DFT results

According to DFT (r2SCAN), La2Rh3Ir in R-3m (remark: metallic, and in good metals electrons carry most of the heat) has a bulk over shear modulus of 3.05, a longitudinal sound speed of 4.42 km/s, a transverse sound speed of 2.11 km/s, a mean sound speed of 2.37 km/s, a Debye temperature of 266 K and a minimum lattice thermal conductivity of 0.68 W/(m K). According to DFT (r2SCAN), Na2SrGeS4 in R3c, rhombohedral has a bulk over shear modulus of 1.78, a longitudinal sound speed of 4.37 km/s, a transverse sound speed of 2.48 km/s, a mean sound speed of 2.76 km/s, a Debye temperature of 287 K and a minimum lattice thermal conductivity of 0.63 W/(m K). According to r2SCAN+U+rVV10, VMoO5 in P4/n has a bulk over shear modulus of 1.03, a longitudinal sound speed of 4.51 km/s, a transverse sound speed of 2.93 km/s, a mean sound speed of 3.22 km/s, a Debye temperature of 411 K and a minimum lattice thermal conductivity of 1.1 W/(m K). According to DFT (r2SCAN), Sr3Cu2O4Cl2 in I4/mmm has a bulk over shear modulus of 1.52, a longitudinal sound speed of 5.19 km/s, a transverse sound speed of 3.07 km/s, a mean sound speed of 3.40 km/s, a Debye temperature of 402 K and a minimum lattice thermal conductivity of 0.99 W/(m K).